monoclinic Ag5In3 (C2/m, monoclinic) by DFT (r2SCAN) (remark: doubtful: the cells may differ in a second way, such as a distortion that only some of them made, so their differences needn't come from the stated change) => formation energy -0.02 eV/atom